Computed values

Q: What does rev-vdW-DF2 give for a neutral O vacancy (V<sub>O</sub>) (3-fold site) in KHfO<sub>3</sub> (C2/m, No. 12) (40 atoms per supercell, pure elements as reference) (remark: doubtful: it includes the strain energy of another functional's geometry)?
A: The E<sub>f</sub> is 6.9 eV.

Task: estimate the PBEsol+D3 result for a neutral Se-on-Te antisite (Se<sub>Te</sub>) (site 1 of 2) in In<sub>3</sub>GaTe<sub>2</sub>Se<sub>2</sub> (R3m, No. 160) (32 atoms per supercell, pure elements as reference) (remark: doubtful: it includes the strain energy of another functional's geometry).
Answer: E<sub>f</sub> -0.5 eV

Q: What does optPBE-vdW give for a neutral Al vacancy (V<sub>Al</sub>) (site 1 of 3) in Al<sub>6</sub>PAs<sub>5</sub> (C2, No. 5) (48 atoms per supercell, pure elements as reference) (remark: doubtful)?
A: The E<sub>f</sub> is 4.4 eV.

Q: What does PBEsol give for the neutral point defect O(i) in rhombohedral CaS8SrY4 (No. 160) (28-atom simulation cell, with respect to the elemental phases)?
A: The E<sub>f</sub> is -1.5 eV.

Q: What does rVV10 give for a neutral S-on-Te antisite (site 2 of 3) in Ga8Te3Se4S (Pm) (32-atom cell, from the pure elements)?
A: The E<sub>f</sub> is -0.8 eV.

Task: estimate the r²SCAN+rVV10 result for a neutral Ta-on-Pt antisite (Ta<sub>Pt</sub>) (next to 8 Pt and 4 V) in TaVPt<sub>6</sub> (P4/mmm, No. 123) (32 atoms per supercell, pure elements as reference).
Answer: E<sub>f</sub> 0.3 eV

Task: estimate the r2SCAN result for a neutral Cd-on-Zn antisite (Cd<sub>Zn</sub>) (site 1 of 4) in Cd<sub>3</sub>Zn<sub>4</sub>O<sub>7</sub> (Cm, No. 8) (28 atoms per supercell, pure elements as reference).
Answer: E<sub>f</sub> 1.1 eV

Q: What does r2SCAN give for a neutral Ti-on-Al antisite (11-fold site) in TiIrAl5 (P4/mmm) (28-atom cell, from the pure elements)?
A: The E<sub>f</sub> is 0.2 eV.

Task: estimate the PET-OMat-S+D3(BJ) (machine-learned potential) result for a neutral Br vacancy (V<sub>Br</sub>) (site 1 of 2) in NaSr<sub>2</sub>InBr<sub>6</sub> (R3, No. 146) (30 atoms per supercell, pure elements as reference).
Answer: E<sub>f</sub> 3.9 eV

Task: estimate the PBEsol result for a neutral P vacancy (V<sub>P</sub>) in BaCuPS<sub>4</sub> (I-4, No. 82) (28 atoms per supercell, pure elements as reference).
Answer: E<sub>f</sub> 2.0 eV

Q: What does r²SCAN+SOC give for a neutral Zn vacancy (V<sub>Zn</sub>) (next to 4 Ir, 1 Sr and 5 Zn) in SrIr<sub>5</sub>Zn<sub>7</sub> (C2, No. 5) (26 atoms per supercell, pure elements as reference) (remark: doubtful: it includes the strain energy of another functional's geometry)?
A: The E<sub>f</sub> is 1.1 eV.

Task: estimate the r2SCAN result for a neutral Li vacancy in Ba2LiOsO6 (Fm-3m) (40-atom cell, from the pure elements) (remark: doubtful: two programs disagree under PBEsol).
Answer: E<sub>f</sub> 3.8 eV

Task: estimate the vdW-DF result for a neutral W vacancy (V<sub>W</sub>) (site 3 of 3) in W<sub>3</sub>Si<sub>5</sub>C<sub>8</sub> (Cm, No. 8) (32 atoms per supercell, pure elements as reference) (remark: doubtful: it includes the strain energy of another functional's geometry).
Answer: E<sub>f</sub> 0.5 eV

Q: What does r2SCAN give for a neutral Ge vacancy (V<sub>Ge</sub>) (site 1 of 2) in Sn<sub>5</sub>C<sub>3</sub>Ge<sub>2</sub> (P3m1, No. 156) (30 atoms per supercell, pure elements as reference)?
A: The E<sub>f</sub> is -0.9 eV.

Q: What does HSE06 give for a neutral Sn-on-Cd antisite in CdSnGe2O7 (Imma) (44-atom cell, from the pure elements)?
A: The E<sub>f</sub> is 1.5 eV.

Task: estimate the PET-OMat-S (machine-learned potential) result for neutral interstitial Hg (Hg<sub>i</sub>) in HgZn<sub>2</sub>SeTe<sub>2</sub> (P1, No. 1) (24 atoms per supercell, pure elements as reference).
Answer: E<sub>f</sub> 1.7 eV